Crystal  Case  Method  Remark  Core-level C 1s binding energy (from the vacuum level of the adsorbate-free surface, calibrated to one measured line) [eV]
low-cristobalite SiO2 (101) facet terminated by single silanols at 4.9/nm²  C atom (in C6H17HfN2; bonded to 2 H, N and C; one of 2 alike) of the adsorbed product of the step O-Hf(NEtMe)3* + H2 → O-HfH(NEtMe)2* + HNEtMe (earlier: Hf(NEtMe)4 binds at O-H and loses NEtMe as HNEtMe), adsorbate coverage of 0.61 per nm²  r²SCAN ΔSCF on r²SCAN+rVV10 geometries  its lab check passed, but had no case like this; the product may have lower forms  290.60